| crystal | system | theory | remark | result |
|---|---|---|---|---|
| C2H5 adsorbed on CO-precovered Ru(0001) with 9.8 CO per nm² | in-plane cell area 1.02 nm² | r2SCAN+rVV10//rev-vdW-DF2 | the same calculation in rev-vdW-DF2 missed its lab check on clean surfaces | E_f (vs. CH4(g), H2(g)) 0.92 eV; adsorption energy difference from the bare surface (positive if weaker) 0.20 eV |
| gaseous Si(NH3) | name: amminesilicon | binary-encounter-Bethe (BEB) theory on Hartree-Fock orbitals with an ωB97M-V threshold | this method missed its lab check | σ_max (total electron-impact ionization) 8.67 Å² |
| (001) surface of monoclinic WO3, bare at first, then loaded with 3.7 HF per nm² | removal of one surface atom as H2O(g), surface area of 1.08 nm² per cell | rev-vdW-DF2//r2SCAN+rVV10 | not checked against measurements; an upper bound | lowest-energy removal cost among the sites examined, any ligands taken off the surface 1.20 eV |
| Cu substituting for Ni at the Σ5 (310)[001] symmetric tilt grain boundary in fluorite NiSi2 | one solute atom per 0.92 nm² | r2SCAN meta-GGA | not checked against measurements; the fracture surfaces are metastable; the cut leaves faces that lie above the crystal's plain ones | Rice-Wang change in work of separation per solute atom, solute at its most stable site on either fracture surface (negative if embrittling) -0.22 eV; areal change in separation energy caused by the solute, for the most favorable site on either fracture surface -0.04 J/m2; fracture-surface segregation energy, lowest over the sites of both surfaces, relative to substitutional solute in bulk NiSi2 (negative = attractive) -1.68 eV |
| initially bare (110)-oriented rutile SnO2 after replacement of 3.1 × 10¹⁴ O atoms/cm² with 2 F per atom removed | surface area of 1.29 nm² per cell | r2SCAN+rVV10 | sensitive to the slab's thickness | highest occupied state of the slab's upper half relative to the vacuum level -9.02 eV; LUMO level of the upper half of the slab relative to vacuum -6.82 eV |
| IGZO | O PKA, layered, Ga/Zn-ordered structure, axes b < a < c, bonded to 1 Ga and 3 In, 182-atom cell at 0 K, kicked along [-1 0.76 0.51], 20° from pointing at a bonded neighbour, on a line that passes 0.8 Å from the In atom 2.1 Å ahead, one trajectory after a recoil of 29.7 eV | r2SCAN molecular dynamics | - | final PKA displacement 4.2 Å |
| bare β-Si3N4(0001) | C atom (in C12H9Co2O6; bonded to C and 2 Co, and to Si of the surface) of reacted dicobalt hexacarbonyl tert-butylacetylene (split into C12H9Co2O6 (on N and Si) and H (on N)), coverage 0.67 per nm² | r2SCAN ΔSCF on r2SCAN+rVV10 geometries | not checked against measurements; the surface is metastable, as it has a lower form; other products may be lower | core-level C 1s binding-energy shift (relative to C bonded to H, C and 2 Co in gaseous CCTBA) -1.35 eV; initial-state part of the C 1s shift (relative to C bonded to H, C and 2 Co in gaseous CCTBA) -0.25 eV; final-state (screening) part of the C 1s shift (relative to C bonded to H, C and 2 Co in gaseous CCTBA) -1.10 eV |
| Zn2SnO4 (P4122) with Ta on 25% of the Sn sites (3.1×10²¹ cm⁻³) | periodic array of neutral dopants, at the undoped r2SCAN lattice, no spin-orbit coupling | LAK on r2SCAN geometries | not checked against measurements; the Fermi level is uncertain | height of the Fermi level above the conduction band bottom 1.686 eV |